First-principles data

When the (11-20) surface of MgCd2O3 (P3m1) (8.7 Å film) is calculated with HSE06, the computed energy gap is 2.14 eV.